{"compound": "interstitial H near the interface of nitrided SiO2 on the polar faces of 4H-SiC", "system": "3.5 Å into the amorphous SiO2 from interface 1, the Si face, (0001), of 4H-SiC against nitrided SiO2, bonded to 1 C at charge +1, bonded to 1 Si at charge -1", "method": "HISS", "remark": "one site in one model; a metastable level in HSE06; its depth differs with its charge; the same calculation in HSE06 missed its lab check", "transition level above valence band of 4H-SiC (0/-1) [eV]": 1.76}